First-principles data

crystal & case & method & Bader partial charge of the reacting nitrogen atom at the transition state [e] \\
\hline
InN(000$\bar{1}$) with adsorbed H & reaction H(g) + H* → H2(g) (abstraction by a radical) at a surface N atom, H coverage of 3/4 monolayer, surface supercell of 1.30 nm² & r2SCAN+rVV10 & -1.23 \\